Calculated properties

monoclinic Fe$_{2}$BSb (No. 4) was studied in MACE-MPA-0 (machine-learned potential), where its VRH shear modulus G equals 33.57 GPa, its VRH-averaged elastic modulus E equals 91.24 GPa, its Poisson's ratio (Hill) equals 0.359, its polycrystalline longitudinal sound velocity equals 4.575 km/s, its polycrystalline transverse sound velocity equals 2.145 km/s and its θ$_{D}$ from elastic constants equals 299.0 K.